Calculated properties

Within hybrid DFT (HSE06), Ba3Pb2Cl10 in R-3m is found to have a computed band gap E<sub>g</sub> of 4.95 eV.

Within GW (G0W0 from r²SCAN), Sn3S4 in C2/m is found to have a computed band gap E<sub>g</sub> of 0.81 eV.